Simulation summary

bixbyite indium(III) oxide, Be at the In position, charge 0, spin 1/2, on the In site with 6 O at a mean 2.19 Å, about C1 symmetry, nucleus: In with 6 O at 2.14 to 2.28 Å, 2.25 Å from the atom with the most spin / DD-PBE0 on HSE06 geometries (remark: a lower, rearranged state exists; the isotropic part lacks core polarization) / Fermi contact hyperfine parameter a of ¹¹⁵In: -69.5 MHz / anisotropic ¹¹⁵In hyperfine interaction constant b (A∥ = a + 2b): -1.92 MHz
zinc-blende indium phosphide (F-43m, #216), Mn at the In position, charge -1, spin 5/2, about Td symmetry, nucleus: In with 4 P at 2.55 to 2.56 Å, 8.35 Å from the atom with the most spin, mean of 12 alike / r2SCAN on HSE06 geometries (remark: the isotropic part lacks core polarization; in a test radical the isotropic part was over 25% off the all-electron value) / Fermi contact hyperfine parameter a of ¹¹⁵In: 2.40 MHz / anisotropic ¹¹⁵In hyperfine interaction constant b (A∥ = a + 2b): 0.11 MHz